Computed values

When C10H4I2N4S4 in #14 is calculated with HSE06+D3(BJ), the theoretical E_gap is 1.6 eV.
We ran r2SCAN on V4Mo3Ru in #123 and found that its theoretical E_gap is 0.0 eV.
When CaReF6 in #148 (-2.4% uniaxial strain parallel to [0001]) is calculated with B1WC (remark: doubtful: the cell may not be fully relaxed), the theoretical E_gap is 3.5 eV.
We ran PBEsol on Mg3Zn3S5Se in #1 (-1.2% uniaxial strain parallel to [100]) and found that its theoretical E_gap is 2.5 eV.
We ran PBEsol on Mn2FeNi2CoAl2 in #115 (in the unit cell of Mn2FeIr2CoAl2) and found that its theoretical E_gap is 0.0 eV.
We ran HSE06@PBE on W3MoO12 in #47 (ε_biax = -1.6% in the (010) plane) and found that its theoretical E_gap is 1.9 eV.
We ran HSE12s on CrMoAs2 in #26 and found that its theoretical E_gap is 0.0 eV.
When LiC2Se2 in #12 is calculated with HSE06, the theoretical E_gap is 1.3 eV.